First-principles data

With r2SCAN+rVV10, we obtain for the (112) surface of HOF in P212121 (remark: may be polar) a surface energy per unit area of 0.3 J m⁻².
With r2SCAN meta-GGA, we obtain for BaRu4B4 in P42/n a magnetization M of 0.0 Bohr magnetons per atom.
Calculations on Cu2ZnSiSe2S2 in C2 with strained cells' levels (r2SCAN, without spin-orbit coupling) yield a CBM deformation potential E_def of 6.6 eV.
With r2SCAN meta-GGA, we obtain for WBSe3 in P-3m1 a clamped-ion permittivity ε∞ computed with the r2SCAN functional of 9.94.